Simulation summary

HSE06 run on ZrAuGa (P3m1) finished: density of states N(E) averaged over approximately E_F ± 0.4 eV = 0.227 states/eV per atom
PBEsol run on MnAlB (P2/m) finished: density of states N(E) averaged over approximately E_F ± 0.4 eV = 0.517 states/eV per atom
r2SCAN run on IrAl3 (Cmcm) finished: density of states N(E) averaged over approximately E_F ± 0.4 eV = 0.190 states/eV per atom
r2SCAN+D3(BJ) run on NbWMoS6 (P3m1), Se_S center (site 1 of 6), 1 out of 24 finished: density of states N(E) averaged over approximately E_F ± 0.4 eV = 0.248 states/eV per atom
optB88-vdW run on CaPt4Al6 (P-6m2), In substituting for Al (5-fold site), 1 in 18 finished: density of states N(E) averaged over approximately E_F ± 0.4 eV = 0.360 states/eV per atom
PBEsol run on Y3ZrIr8 (Cm), Sc_Y center (next to 12 Ir, 1 Y and 3 Zr), 1 out of 9 finished: density of states N(E) averaged over approximately E_F ± 0.4 eV = 0.745 states/eV per atom
mBEEF run on Ge3Si5C6 (P1), S_C center (site 6 of 6), 1 out of 12 finished: density of states N(E) averaged over approximately E_F ± 0.4 eV = 0.131 states/eV per atom
PBEsol run on Ta3VCr7Al (P3m1) finished: density of states N(E) averaged over approximately E_F ± 0.4 eV = 0.835 states/eV per atom